compound & space group & functional & cell volume per atom [A^3/atom] \\
\hline
MoTaSi & Pnma, no. 62 & r2SCAN & 15.4 \\